DFT results

CuSbTeO6 (space group P-31c) / r²SCAN / hydrostatic bulk modulus 90.9 GPa